We ran DFT (r2SCAN) on Cd1 F6 Mg1 Sn1 in #149 and found that its me* in the ab plane is 0.68 m₀ and its electron mass parallel to the c-axis is 0.66 m₀.